CaGaSi (calcium gallium silicide) (Pmmm) by r2SCAN+SOC -> cell volume per atom 21 Å³/atom
Ti5Fe (P4/mmm) by HSE12s -> density of electronic states g(E) within roughly 0.2 eV on either side of the Fermi level 0.837 states/eV per atom
tetragonal LaVO4 (I41/amd) by r2SCAN meta-GGA -> VRH shear modulus G 35.80 GPa, Hill-averaged Young's modulus 97.47 GPa, elastic stiffness constant C11 201.9 GPa, elastic stiffness constant C12 37.14 GPa, elastic stiffness constant C13 79.00 GPa
K3CdH5 (I4/mcm) by HISS -> calculated minimum direct energy gap 5.059 eV
ordered SnW0.5Mo0.5S4 (P3m1) by HSE06 hybrid DFT -> calculated bandgap 0.3 eV
ordered Cd0.2Hg0.8S0.2Se0.2Te0.6 (Cm) by vdW-DF-cx -> mixing energy relative to Cd5SSeTe3 and Hg5SSeTe3 in the Cm structure -11.62 meV per atom
Ti3NbRu4 (Pmmm) by DFT (PBEsol) (remark: without LO-TO splitting) -> top zone-centre optical mode 283 cm^-1
Na6OSe2 (P-3m1) by PBEsol+D3(BJ) -> ε∞ (isotropic average) 4.515, n_avg (long-wavelength limit, mean over directions) 2.125, optical birefringence (extraordinary minus ordinary) 0.014
intermetallic EuLaZn3In (P3m1) by HSE03 (remark: without LO-TO splitting) -> top zone-centre optical mode 173 cm^-1
Hf3Zr2TiAu3Cu3 (Cmm2) by HSE06 hybrid DFT -> calculated bandgap 0.0 eV
hexagonal tricobalt nitride, -1.5% (11-20) biaxial strain by PET-OMat-S (machine-learned potential) (remark: without LO-TO splitting) -> top zone-centre optical mode 570 cm^-1
ordered Mg0.125Cd0.875Te (P3m1) by DFT (PBEsol) -> cell volume per atom 34 Å³/atom